AM05 predicts that In4NAs3 (Pmm2) (+1.5% biaxial strain in the (001) plane) has a mean density of states in a window of roughly ±0.2 eV centred on EF of 0.036 states/eV per atom.

DFT (r2SCAN) gives orthorhombic V3Rh3Co2 (No. 71) (at 12 GPa) a mean density of states in a window of roughly ±0.2 eV centred on EF of 0.871 states/eV per atom, a spin polarization near EF of -6.27 % and a maximum atom-resolved spin moment of 0.830 Bohr magnetons.

DFT (r2SCAN) predicts that orthorhombic V3RhPt4 (No. 38) (at 8 GPa) has a mean density of states in a window of roughly ±0.2 eV centred on EF of 0.952 states/eV per atom.

SCAN predicts that PtSe2 (P63/mmc) has a mean density of states in a window of roughly ±0.2 eV centred on EF of 0.539 states/eV per atom.

mBEEF predicts that rhombohedral AgCu2Sb4 (No. 166) (remark: doubtful) has a mean density of states in a window of roughly ±0.2 eV centred on EF of 0.475 states/eV per atom.

hybrid DFT (HSE06) predicts that HfV5Cr2 (I4/mmm) has a mean density of states in a window of roughly ±0.2 eV centred on EF of 1.142 states/eV per atom, a c11 of 277.6 GPa, a c12 of 153.0 GPa, a c13 of 153.9 GPa, a c33 of 282.0 GPa and a c44 of -30.58 GPa.

AM05 gives rhombohedral Cu3Se2 (No. 155) (+1.2% biaxial strain in the (0001) plane) a mean density of states in a window of roughly ±0.2 eV centred on EF of 0.804 states/eV per atom.

v2-sregTM gives orthorhombic Nb3B4 (No. 71) (+1.6% biaxial strain in the (010) plane) a mean density of states in a window of roughly ±0.2 eV centred on EF of 0.295 states/eV per atom.

MS0 gives tetragonal RuPd3Ge2Si2 (No. 99) (-0.75% biaxial strain in the (001) plane) a mean density of states in a window of roughly ±0.2 eV centred on EF of 0.192 states/eV per atom, a spin polarization near EF of 17.71 % and a maximum atom-resolved spin moment of 0.560 Bohr magnetons.

MS-B86bl predicts that CaCoC (P4/nmm) has a mean density of states in a window of roughly ±0.2 eV centred on EF of 0.379 states/eV per atom.

HSE06+D3(BJ) gives W2SeTe3 (Pm) (+2.25% biaxial strain in the (001) plane) a mean density of states in a window of roughly ±0.2 eV centred on EF of 0.116 states/eV per atom.

AM05 predicts that tetragonal LuNb2Al4 (No. 139) (+1% biaxial strain in the (001) plane) has a mean density of states in a window of roughly ±0.2 eV centred on EF of 0.508 states/eV per atom.

WC predicts that tetragonal CaReSb2 (No. 129) has a mean density of states in a window of roughly ±0.2 eV centred on EF of 0.648 states/eV per atom.

HSE12s predicts that tetragonal CrCoPt2 (No. 123) (+4.5% biaxial strain in the (001) plane, other dimensions held) (remark: doubtful: it relaxed to a cell whose proportions differ from the given one's by over 8%) has a mean density of states in a window of roughly ±0.2 eV centred on EF of 0.719 states/eV per atom, a spin polarization near EF of -2.91 %, a maximum atom-resolved spin moment of 3.901 Bohr magnetons, an E_strain of 234.1 meV atom⁻¹ and an average in-plane stress (tensile positive) of 14.57 GPa.

vdW-DF-cx predicts that Ca2W2N5 (C2/m) (+3% shear strain between [010] and [001]) has a mean density of states in a window of roughly ±0.2 eV centred on EF of 0.183 states/eV per atom.

DFT (r2SCAN) gives Ti2Zr2CN3 (R-3m) a mean density of states in a window of roughly ±0.2 eV centred on EF of 0.335 states/eV per atom.